a shorted capacitor of polar (Pca21) HfO2 (001) between Mo(110) electrodes, 8 cation planes thick, bcc Mo strained to fit the film, abrupt single-domain model, polarization counted from cubic fluorite by r2SCAN+rVV10 (remark: this method missed its lab check; includes any change in the interface's bonding) => n-type SBH difference between polarization states (away from minus toward the electrode) -0.23 eV, thick-film-scaled ΔΦB for electrons (P away from electrode − P toward electrode) -0.21 eV, λ_eff -0.017 Å